Calculated properties

ordered Ga0.5Al0.5N in P3m1 / HSE06@PBE / calculated smallest direct gap: 4.219 eV